DFT results

Calculations on cyclo[C(C(C)(CH3))CHCHC(CH3)CHCH] adsorbed on Ru(0001) with RPBE//rev-vdW-DF2 (remark: the same calculation in rev-vdW-DF2 missed its lab check) yield a formation energy with CH4(g) and H2(g) as reference states of 10.64 eV. Calculations on interstitial Cl in amorphous InGaZnO4 (cooled at 270 K/ps) (at a site where it rests at charge -1 as a chloride ion, with Cl bonded to Zn at 2.47 Å, Zn at 2.52 Å, Ga at 2.53 Å, Fermi level at the conduction band minimum, against ½Cl2) with HSE06 (relaxed in HSE06) (remark: a learned potential made the glass; not checked against measurements; one site in one model) yield an energy required to form the defect in charge state -1 of -0.52 eV. With rev-vdW-DF2, we obtain for MoH(CO)3/Mo(110) (remark: this method missed its lab check) a formation energy (reference phases: Mo(s), CH4(g), H2O(g), H2(g)) of 2.20 eV. Calculations on HCOO on Rh(111) with 11.9 preadsorbed F atoms per nm² (cell cross-section 1.01 nm^2) with optB88-vdW//rev-vdW-DF2 (remark: the same calculation in rev-vdW-DF2 missed its lab check on clean surfaces) yield a formation energy taking H2O(g), CH4(g) and H2(g) as reference states of 2.11 eV and an E_ads − E_ads(clean surface), positive if weaker of 1.13 eV.